| Formula | Case | Functional | Remark | ¹⁷O quadrupolar coupling constant C_Q [MHz] |
|---|---|---|---|---|
| amorphous indium gallium zinc oxide with an atomic ratio of In:Ga:Zn = 3:2:1 | O atom (bonded to 3 In and 1 Zn; to 4 In and 1 Zn without the defect; 3.11 Å from the defect) at an O vacancy holding two H (charge +2; as one H on metal and a hydroxyl; the missing O was bonded to 2 In, 1 Ga and 1 Zn; nearest metals Zn at 1.8 Å, Ga at 1.9 Å, In at 2.8 Å, In at 2.8 Å and In at 3.2 Å) | HSE06 on r2SCAN geometries | such values missed their lab check; a learned potential made the glass | -1.99 |